{"compound": "copper(I) gallium oxide", "space_group": "R3m", "system": "+0.5% uniaxial strain along [1-100]", "method": "PBEsol", "unit cell dimension a [Å]": 3.256, "cell parameter along the c axis [Å]": 15.60, "density [g/cm3]": 5.775, "mean nearest-neighbour distance [Å]": 1.898, "shortest Cu–neighbor distance in the first coordination shell [Å]": 1.947, "d_max from Cu to its first coordination shell [Å]": 1.957, "experiment": "unstrained CuGaO2 (R-3m): density 6.034 g/cm³ (X-ray)"}